Q: What does HSE give for Cu3Au-type PdCu₃ (remark: doubtful)?
A: The mean Fermi velocity is 8.622 10⁵ m/s.